1. orthorhombic SrYAgSe$_{3}$ (strontium yttrium silver selenide) (Cmcm): r²SCAN + SOC spin-orbit split-off energy 0.29 eV, valence-band spin splitting 0.00 meV, k-linear spin-splitting coefficient of the valence band 0.00 eV Å, CB spin splitting 0.00 meV, conduction-band spin-splitting coefficient α 0.00 eV Å
2. BaAg2Te2 (P-3m1): r²SCAN + SOC spin-orbit split-off energy 0.61 eV, valence-band spin splitting 0.00 meV, k-linear spin-splitting coefficient of the valence band 0.00 eV Å, CB spin splitting 0.00 meV, conduction-band spin-splitting coefficient α 0.00 eV Å
3. RbNbBr3Cl3 (R3m): r²SCAN + SOC spin-orbit split-off energy 0.21 eV, valence-band spin splitting 0.00 meV, CB spin splitting 0.00 meV
4. BaSrO2 (R-3m): r²SCAN + SOC spin-orbit split-off energy 0.18 eV, valence-band spin splitting 0.00 meV, k-linear spin-splitting coefficient of the valence band 0.00 eV Å, CB spin splitting 0.00 meV, conduction-band spin-splitting coefficient α 0.00 eV Å
5. cubic Rb$_{2}$NaIrH$_{6}$ (rubidium sodium iridium hydride) (Fm$\bar{3}$m): r²SCAN + SOC spin-orbit split-off energy 0.62 eV, valence-band spin splitting 0.00 meV, k-linear spin-splitting coefficient of the valence band 0.00 eV Å, CB spin splitting 0.00 meV, conduction-band spin-splitting coefficient α 0.00 eV Å
6. rhombohedral KLaTe$_{2}$ (potassium lanthanum telluride) (R$\bar{3}$m): r²SCAN + SOC spin-orbit split-off energy 0.79 eV, valence-band spin splitting 0.00 meV, k-linear spin-splitting coefficient of the valence band 0.00 eV Å, CB spin splitting 0.00 meV, conduction-band spin-splitting coefficient α 0.00 eV Å
7. NaLi2YAs2 (P-3m1): r²SCAN + SOC spin-orbit split-off energy 0.30 eV, valence-band spin splitting 0.00 meV, k-linear spin-splitting coefficient of the valence band 0.00 eV Å, CB spin splitting 0.00 meV, conduction-band spin-splitting coefficient α 0.00 eV Å
8. wurtz-stannite GaCd$_{2}$AgSe$_{4}$: r²SCAN + SOC spin-orbit split-off energy 0.26 eV, valence-band spin splitting 0.00 meV, k-linear spin-splitting coefficient of the valence band 0.18 eV Å, CB spin splitting 0.00 meV, conduction-band spin-splitting coefficient α 0.07 eV Å
9. Ag2BeSiTe4 (#82): r²SCAN + SOC spin-orbit split-off energy 0.68 eV, valence-band spin splitting 41 meV, k-linear spin-splitting coefficient of the valence band 0.63 eV Å, CB spin splitting 4 meV, conduction-band spin-splitting coefficient α 0.25 eV Å
10. orthorhombic Cs$_{5}$SbO$_{4}$F$_{2}$ (Amm2): r²SCAN + SOC spin-orbit split-off energy 0.060 eV, valence-band spin splitting 1 meV, k-linear spin-splitting coefficient of the valence band 0.06 eV Å, CB spin splitting 0.00 meV
11. monoclinic Cs$_{3}$YSc$_{2}$Se$_{6}$ (cesium yttrium scandium selenide) (C2/m): r²SCAN + SOC spin-orbit split-off energy 0.42 eV, valence-band spin splitting 0.00 meV, k-linear spin-splitting coefficient of the valence band 0.00 eV Å, CB spin splitting 0.00 meV, conduction-band spin-splitting coefficient α 0.00 eV Å
12. orthorhombic ScCuSrSe$_{2}$S (Cmcm): r²SCAN + SOC spin-orbit split-off energy 0.13 eV, valence-band spin splitting 0.00 meV, k-linear spin-splitting coefficient of the valence band 0.00 eV Å, CB spin splitting 0.00 meV, conduction-band spin-splitting coefficient α 0.00 eV Å